orthorhombic Ir1 Mn1 Ni1 V1 (space group Pmmm, orthorhombic) (under uniaxial strain of -2% in the [100] direction) was studied in optB88-vdW (remark: doubtful), where its DOS near E$_{F}$ (about ±0.2 eV) equals 0.928 states/eV per atom, its Fermi-surface average of v$_{F}$ equals 3.037 10⁵ m/s, its near-E$_{F}$ spin polarization equals 0.64 % and its largest local spin magnetic moment μ$_{spin}$ equals 2.315 Bohr magnetons.
tetragonal Cu1 Hf1 Rh2 (space group P4/mmm, tetragonal) was studied in DFT-LDA, where its DOS near E$_{F}$ (about ±0.2 eV) equals 0.843 states/eV per atom, its Fermi-surface average of v$_{F}$ equals 2.962 10⁵ m/s, its modulus of rigidity (Hill average) equals 99.07 GPa, its Young's modulus (Voigt–Reuss–Hill average) equals 260.2 GPa, its C$_{11}$ equals 329.1 GPa and its C$_{12}$ equals 161.2 GPa.